Calculated properties

GaN, Os-for-Ga substitution, charge 0, spin 1/2, about Cs symmetry, nucleus: Ga with 4 N at 1.94 to 1.97 Å, 3.32 Å from the atom with the most spin, mean of 2 alike / DD-PBE0 on HSE06 geometries (remark: the isotropic part lacks core polarization) / A_iso(⁶⁹Ga) 32.7 MHz / anisotropic part (A∥ − a_iso)/2 of the ⁶⁹Ga hyperfine interaction 1.63 MHz